amorphous In-Zn oxide (In:Zn = 1:5), Zn atom (bonded to 4 O; to 5 O without the defect; 2.57 Å from the defect) at an O vacancy (charge +2; the missing O was bonded to 4 Zn; nearest metals Zn at 2.2 Å, Zn at 2.2 Å, Zn at 2.3 Å, Zn at 2.6 Å and In at 2.9 Å) by HSE06 on r²SCAN geometries (remark: such values missed their lab check; a learned potential made the glass) => C_Q (e²qQ/h) of ⁶⁷Zn 19.6 MHz
amorphous InGaZnO4 (cooled at 270 K/ps), Zn atom (bonded to 4 O; 3.80 Å from the defect) at an O vacancy with one H 4.0 Å away (charge -1; as H on metal; the missing O was bonded to 2 In and 1 Ga; the metals nearest to the vacant site are Zn at 1.7 Å, In at 2.0 Å, In at 2.5 Å, Zn at 3.0 Å and Ga at 3.5 Å) by LAK on r²SCAN geometries (remark: such values missed their lab check; a learned potential made the glass; it may ionize in a larger cell; metals trap two of the electrons, and in HSE06 such forms are almost never as stable as charge +1) => C_Q (e²qQ/h) of ⁶⁷Zn -13.1 MHz
amorphous In-Zn oxide (In:Zn = 1:1), Zn atom (bonded to 4 O; 2.45 Å from the defect) at interstitial H (charge +1; as a hydroxyl; nearest metals Zn at 2.5 Å, Zn at 2.5 Å, Zn at 2.5 Å, In at 2.7 Å and In at 2.8 Å) by LAK on r²SCAN geometries (remark: such values missed their lab check; a learned potential made the glass; includes a lasting rearrangement of the glass) => C_Q (e²qQ/h) of ⁶⁷Zn -21.3 MHz
amorphous Ga-Zn-O with Ga:Zn = 1:5, Zn atom (bonded to 4 O at 1.91 to 2.00 Å), pristine, quenched model 3 by r²SCAN with semicore states (remark: such values missed their lab check; a learned potential made the glass) => C_Q (e²qQ/h) of ⁶⁷Zn 24.9 MHz
amorphous In-Zn-O with In:Zn = 5:1, Zn atom (bonded to 5 O; 3.66 Å from the defect) at interstitial H (charge -1; as H on metal; nearest metals In at 1.8 Å, In at 2.1 Å, In at 2.8 Å, In at 3.1 Å and In at 3.2 Å) by r2SCAN meta-GGA (remark: such values missed their lab check; a learned potential made the glass; usually not the lowest form at this charge; the sign means little, as η is near 1) => C_Q (e²qQ/h) of ⁶⁷Zn 15.4 MHz, η (EFG) 0.91
amorphous Ga-Zn oxide (Ga:Zn = 1:2), Zn atom (bonded to 4 O; 2.54 Å from the defect) at interstitial H (charge -1; as a hydroxyl; nearest metals Zn at 2.4 Å, Zn at 2.5 Å, Ga at 2.6 Å, Zn at 2.7 Å and Ga at 3.2 Å) by HSE06 on r²SCAN geometries (remark: such values missed their lab check; a learned potential made the glass; the structure isn't a minimum in HSE06; metals trap two of the electrons, and in HSE06 such forms are almost never as stable as charge +1; includes a lasting rearrangement of the glass) => C_Q (e²qQ/h) of ⁶⁷Zn -35.7 MHz
amorphous In-Zn-O with In:Zn = 1:2, Zn atom (bonded to 4 O; 3.34 Å from the defect) at an O vacancy holding two H (charge 0; as two H on metals; the missing O was bonded to 2 In and 2 Zn; nearest metals Zn at 1.9 Å, In at 2.4 Å, Zn at 2.6 Å, In at 2.8 Å and Zn at 3.0 Å) by r2SCAN meta-GGA (remark: such values missed their lab check; a learned potential made the glass) => C_Q (e²qQ/h) of ⁶⁷Zn -16.1 MHz, η (EFG) 0.88
amorphous Ga-Zn-O with Ga:Zn = 1:1, Zn atom (bonded to 4 O; 3.85 Å from the defect) at an O vacancy (charge +2; the missing O was bonded to 2 Ga and 1 Zn; nearest metals Zn at 1.5 Å, Ga at 2.1 Å, Ga at 2.9 Å, Zn at 3.1 Å and Ga at 3.3 Å) by HSE06 on r²SCAN geometries (remark: such values missed their lab check; a learned potential made the glass; includes a lasting rearrangement of the glass) => C_Q (e²qQ/h) of ⁶⁷Zn -29.8 MHz
amorphous In-Ga-Zn oxide (In:Ga:Zn = 2:1:3), Zn atom (bonded to 4 O; 3.13 Å from the defect) at an O vacancy holding one H (charge -1; as H on metal; the missing O was bonded to 2 In and 1 Ga; nearest metals Ga at 2.0 Å, In at 2.4 Å, In at 2.4 Å, Zn at 3.1 Å and Ga at 3.1 Å) by LAK on r²SCAN geometries (remark: such values missed their lab check; a learned potential made the glass; it may ionize in a larger cell; metals trap two of the electrons, and in HSE06 such forms are almost never as stable as charge +1; includes a lasting rearrangement of the glass) => C_Q (e²qQ/h) of ⁶⁷Zn 26.3 MHz
amorphous Ga-Zn-O with Ga:Zn = 5:1, Zn atom (bonded to 4 O; 3.97 Å from the defect) at interstitial H (charge +1; as a hydroxyl; nearest metals Ga at 2.4 Å, Ga at 2.4 Å, Ga at 2.6 Å, Zn at 2.7 Å and Zn at 3.1 Å) by r2SCAN meta-GGA (remark: such values missed their lab check; a learned potential made the glass) => C_Q (e²qQ/h) of ⁶⁷Zn -16.7 MHz, η (EFG) 0.70
amorphous Ga-Zn oxide (Ga:Zn = 2:1), Zn atom (bonded to 5 O; 2.90 Å from the defect) at an O vacancy holding two H (charge 0; as two H on metals; the missing O was bonded to 2 Ga and 1 Zn; nearest metals Ga at 1.7 Å, Ga at 1.9 Å, Zn at 2.0 Å, Zn at 3.0 Å and Ga at 3.1 Å) by HSE06 on r²SCAN geometries (remark: such values missed their lab check; a learned potential made the glass) => C_Q (e²qQ/h) of ⁶⁷Zn -10.6 MHz
amorphous phase of In-Ga-Zn-O with 2:1:1 cation stoichiometry, Zn atom (bonded to 4 O; 2.37 Å from the defect) at interstitial H (charge -1; as a hydroxyl; nearest metals Zn at 2.4 Å, Zn at 2.4 Å, Ga at 2.8 Å, In at 2.9 Å and Ga at 3.0 Å) by r2SCAN meta-GGA (remark: such values missed their lab check; a learned potential made the glass; it may ionize in a larger cell; metals trap two of the electrons, and in HSE06 such forms are almost never as stable as charge +1) => C_Q (e²qQ/h) of ⁶⁷Zn 18.8 MHz, η (EFG) 0.31
amorphous phase of In-Ga-Zn-O with 2:1:2 cation stoichiometry, Zn atom (bonded to 4 O; 2.88 Å from the defect) at an O vacancy (charge +2; the missing O was bonded to 2 In and 1 Zn; nearest metals In at 2.2 Å, In at 2.3 Å, Zn at 2.5 Å, Zn at 2.9 Å and Ga at 3.5 Å) by HSE06 on r²SCAN geometries (remark: such values missed their lab check; a learned potential made the glass; the sign means little, as η is near 1) => C_Q (e²qQ/h) of ⁶⁷Zn 13.3 MHz
amorphous In-Zn oxide (In:Zn = 1:3), Zn atom (bonded to 4 O; 3.97 Å from the defect) at interstitial H (charge +1; as a hydroxyl; nearest metals Zn at 2.4 Å, Zn at 2.5 Å, Zn at 2.7 Å, In at 2.8 Å and Zn at 3.0 Å) by r2SCAN meta-GGA (remark: such values missed their lab check; a learned potential made the glass) => C_Q (e²qQ/h) of ⁶⁷Zn -21.3 MHz, η (EFG) 0.79
amorphous phase of In-Ga-Zn-O with 5:1:6 cation stoichiometry, Zn atom (bonded to 5 O; 3.78 Å from the defect) at an O vacancy (charge 0; the missing O was bonded to 3 In; nearest metals In at 1.5 Å, In at 2.2 Å, In at 2.6 Å, In at 3.5 Å and Zn at 3.5 Å) by r2SCAN meta-GGA (remark: such values missed their lab check; a learned potential made the glass; includes a lasting rearrangement of the glass) => C_Q (e²qQ/h) of ⁶⁷Zn -24.0 MHz, η (EFG) 0.86
amorphous In-Ga-Zn oxide (In:Ga:Zn = 5:1:3), Zn atom (bonded to 4 O; 3.54 Å from the defect) at an O vacancy holding one H (charge +1; as H on metal; the missing O was bonded to 3 In and 1 Zn; nearest metals Zn at 1.9 Å, In at 2.1 Å, In at 2.2 Å, In at 2.8 Å and Zn at 3.0 Å) by LAK on r²SCAN geometries (remark: such values missed their lab check; a learned potential made the glass) => C_Q (e²qQ/h) of ⁶⁷Zn 28.0 MHz
amorphous In-Ga-Zn oxide (In:Ga:Zn = 1:3:6), Zn atom (bonded to 3 O at 1.85 to 1.90 Å), defect-free, quenched sample 8 by LAK on r²SCAN geometries (remark: such values missed their lab check; a learned potential made the glass) => C_Q (e²qQ/h) of ⁶⁷Zn 60.0 MHz